Computed values

We ran r2SCAN ΔSCF on r2SCAN+rVV10 geometries on an N atom (in a molecule with no bond to the surface; bonded to H and 2 C; donating an H bond to O) of intact adsorbed imidazole on (101)-oriented α-cristobalite SiO2 with a single-silanol surface concentration of 4.9 × 10¹⁴ cm⁻² (coverage 0.61 per nm²) (remark: not checked against measurements) and found that its core-level N 1s binding-energy shift (relative to N bonded to H and 2 C in gaseous imidazole) is -0.48 eV, its initial-state part of the N 1s shift (relative to N bonded to H and 2 C in gaseous imidazole) is 0.34 eV and its final-state (screening) part of the N 1s shift (relative to N bonded to H and 2 C in gaseous imidazole) is -0.82 eV.

When an N atom (in F4H3MoN2; bonded to H, N and Mo) of the adsorbed product of the step N-MoF5* + N2H4 → N-MoF4(NHNH2)* + HF (earlier: MoF6 binds at N-H and loses F as HF) on β-Si3N4(0001) with 6.0 NH2 and 6.0 NH per nm² (coverage 0.67 per nm²) is calculated with HSE06 ΔSCF on r2SCAN+rVV10 geometries (remark: not checked against measurements; the product may have lower forms; less sure, as electrons probably drifted into a level that the hole pulls down), the ΔE_B(N 1s) relative to N coordinated by 2 H and one N in N2H4 gas is -2.90 eV.